DFT results

SrLa3Bi2 (space group Immm) by r²SCAN → average distance from La to its 5 nearest neighbors 3.446 Å